First-principles data

p(2×2) asymmetric-dimer reconstruction of clean Ge(100), surface Ge atom (bonded to 3 Ge, and to W of the adsorbate; 0.4 Å below the adsorbate-free surface's top heavy atom; one of 2 alike) beside the adsorbed product of the step WF5* → WF4* + F* (earlier: WF6 dissociates at its bond to F), at a coverage of 0.78/nm² by r2SCAN ΔSCF on r2SCAN+rVV10 geometries (remark: its lab check passed, but had no case like this; a 3p hole stands in for the 3d one; the product may have lower forms) => initial-state part of the Ge 3d5/2 shift (relative to the substrate's own line) -0.24 eV
reaction SiH2I2* → SiH2I* + I* on Si-terminated MnP-type RhSi(011) (axes b < a < c) precovered with 8.8 Cl per nm², surface cell area 1.58 nm² by optB88-vdW//rev-vdW-DF2 (remark: not checked against measurements) => reaction energy (each species adsorbed separately) -0.88 eV
one He atom on free-standing monolayer 1H-MoS2 with a vacancy of one Mo and all its six S neighbours by rev-vdW-DF2 on r2SCAN+rVV10 geometries (remark: r2SCAN+rVV10 missed its lab check on the few such cases measured) => adsorption energy (in its physisorption well, negative if bound) -0.024 eV
rutile SnO2 [P42/mnm], N on O's site, charge -1, C2v symmetry by PBEsol at r2SCAN's lattice => mean distance from N to 3 Sn neighbours (for the defect's N) 2.009 Å
CH3N(CH3)NH* dissociation to CH3N(CH2)NH* + H* at the (111) surface of platinum by optB88-vdW//rev-vdW-DF2 (remark: the same calculation in rev-vdW-DF2 missed its lab check; the barrier may be too low, as DFT didn't follow the whole path) => activation barrier from the adsorbed reactant 0.89 eV
gaseous AlMeCl2, name: dichloro(methyl)aluminium by binary-encounter-Bethe (BEB) theory on G0W0 levels//ωB97X-D3(BJ) (remark: this method missed its lab check) => peak total electron-impact ionization cross section 12.7 Å²
a-In–Ga–Zn–O with cation ratio In:Ga:Zn = 5:1:3, In atom (bonded to 5 O; 3.57 Å from the defect) at an O vacancy holding one H (charge +1; as H on metal; the missing O was bonded to 4 In; nearest metals In at 2.0 Å, In at 2.0 Å, In at 2.3 Å, In at 3.6 Å and In at 3.6 Å) by HSE06 on r2SCAN geometries (remark: such values missed their lab check, which had only other elements; a learned potential made the glass) => quadrupole coupling C_Q of ¹¹⁵In -356 MHz
β-Si3N4(0001) surface with 6.0 OH groups and 6.0 NH groups per nm², etch step (*N)2(*NH)Si(OH) + HF(g) + NH3(g) → (*N)2(*NH)SiF + H2O(g) + NH3(g) (HF replacing OH, with NH3 as the proton's relay), 1.50 nm² surface cell by HSE06-D3(BJ)//r2SCAN+rVV10 (remark: r2SCAN+rVV10 missed its lab check on barriers; a higher saddle may lie on the way; a lower path may exist; the saddle covers only a later part of the step; the saddle covers only part of the step; the surface is metastable, as it has a lower form) => reverse barrier (from the adsorbed products) 1.44 eV